Computed values

SnMnO4 (space group Cmmm)
functional: r2SCAN+U
vibrational entropy S_vib at T = 50 K: 3.0 J/(mol K)